First-principles data

DFT (r2SCAN) gives hydrogen interstitial (H_i) in a-In-Ga-Zn-O with In:Ga:Zn = 3:1:1 (N = 168 atoms, sample 1, EF − E_CBM = 0, with respect to ½H2) (remark: a learned potential made the glass; not checked against measurements; includes a lasting rearrangement of the glass) a formation energy at the most stable site (charge -1, as a hydroxyl beside two trapped electrons) of 0.34 eV.